{"formula": "Cr₃N₂", "sg": "R3̄m", "case": "at the lattice parameters of Mo₃N₂", "xc": "r²SCAN", "lowest zone-center optical phonon frequency (negative if imaginary) [1/cm]": 125.4}
{"formula": "Ta₂W₂Al", "sg": "I4/mmm", "case": "at the lattice parameters of Ta₂W₂Cu", "xc": "r²SCAN", "lowest zone-center optical phonon frequency (negative if imaginary) [1/cm]": 101.9}